First-principles data

With HSE06+D3, we obtain for carbon dioxide (CO2) (space group R-3m, No. 166) a density of 1.578 g/cm³ and a mean distance to the nearest neighbour of 1.163 Å. Experimentally, CO2 (solid, Pa-3) has a density of 1.6 g/cm³ (solid CO2, low temperature). Calculations on NbV4Rh (space group F-43m, No. 216) with r2SCAN meta-GGA yield a density of 7.775 g/cm³, a mean distance to the nearest neighbour of 2.608 Å, a lattice constant a of 6.989 Å and a mean distance from the Rh site to its 16 nearest neighbours of 2.930 Å.